Calculated properties

quartz-type germanium oxide, complex of substitutional F on the O site and substitutional F on the O site, charge +1, spin 1/2, about C1 symmetry, nucleus: Ge with 3 O at 1.73 to 2.08 Å, part of the defect and with the most spin / r2SCAN on HSE06 geometries (remark: this charge is never the stable one; the isotropic part lacks core polarization) / a_iso(⁷³Ge): -967 MHz / b(⁷³Ge) (hyperfine tensor with A∥ = a + 2b): -16.6 MHz
diamond-cubic germanium (space group Fd3̄m, cubic), Bi-vacancy complex, at the measured lattice, charge -2, spin 1/2, about Cs symmetry, nucleus: Ge with 3 Ge at 2.47 to 2.52 Å, with the most spin, mean of 2 alike / DD-PBE0 on HSE06 geometries (remark: probably depends on the cell's size; sensitive to the k-mesh; the isotropic part lacks core polarization) / a_iso(⁷³Ge): -108 MHz / b(⁷³Ge) (hyperfine tensor with A∥ = a + 2b): -5.49 MHz
zinc-blende Si₀.₅Ge₀.₅, substitutional Ag on the Si site, an ordered alloy, charge -1, spin 1, about C3v symmetry, nucleus: Ge with 3 Si at 2.36 to 2.37 Å and 1 Ag at 2.44 Å, 2.44 Å from the atom with the most spin / DD-PBE0 on HSE06 geometries (remark: the ground state is unsure; rough, as it's sensitive to the k-mesh; the isotropic part lacks core polarization) / a_iso(⁷³Ge): 5.19 MHz / b(⁷³Ge) (hyperfine tensor with A∥ = a + 2b): 0.16 MHz